DFT results

WPtAg [P4/nmm], -1.2% biaxial strain in the (001) plane by DFT-HSE06 → density of states within about 0.2 eV of the Fermi level 0.346 states/eV per atom, energy relative to the unstrained cell 5.323 meV/atom, mean in-plane stress, positive in tension -4.491 GPa